Calculated properties

## WMoC [No. 29], uniaxial strain ∥ [001]: +1.6%
r2SCAN results
lattice constant a: 6.057 Å
lattice constant b: 4.695 Å
lattice constant c: 5.297 Å
density: 12.87 g/cm³
mean distance to the nearest neighbour: 2.105 Å
shortest distance from C to its first shell of neighbours: 2.102 Å

## ZrAs2O6F2 [No. 164], uniaxial strain ∥ [0001]: +2.4%
HSE06+D3 results
lattice constant a: 5.673 Å
lattice constant c: 6.242 Å
density: 3.580 g/cm³
mean distance to the nearest neighbour: 1.700 Å
shortest distance from As to its first shell of neighbours: 1.654 Å
longest distance from As to its first shell of neighbours: 1.704 Å

## FeCoPtNi [No. 47], under biaxial strain of +1% in the (001) plane
PBEsol results
lattice constant a: 3.619 Å
lattice constant b: 3.644 Å
lattice constant c: 3.647 Å
density: 12.72 g/cm³
mean distance to the nearest neighbour: 2.568 Å
shortest distance from Fe to its first shell of neighbours: 2.568 Å

## Lu2Cu2SrPbS6 [No. 38], uniaxial strain ∥ [100]: -0.75%
HSE06 results
lattice constant a: 9.979 Å
lattice constant b: 3.900 Å
lattice constant c: 13.01 Å
density: 6.323 g/cm³
mean distance to the nearest neighbour: 2.502 Å
shortest distance from Sr to its first shell of neighbours: 2.973 Å